First-principles data

According to PBEsol+D3, Se substituting for I in NaH4O2I (P-1) (1 in 6) has a computed largest energy gap near the Fermi level of 2.778 eV and a computed E_gap (HOMO-LUMO) of 0.501 eV. At the PBEsol level, Cu substituting for Pt in BaPtP2 (P2/m) (1 in 8) shows a N(E) within ~0.4 eV of EF of 0.177 states/eV per atom. At the LDA level, TiZrN2 (001) (I41/amd) (t_film = 6.6 Å) shows a work function φ of 2.91 eV. At the r²SCAN level, an O-for-S substitution (O(S)) in InSc2S4 (I41/amd) (1 of 16 replaced) shows a cell length a of 7.604 Å, a lattice constant c of 10.78 Å, a mean dopant-site bond length (CN = 4) of 2.253 Å and a relative change in mean atomic volume of -1.262 %.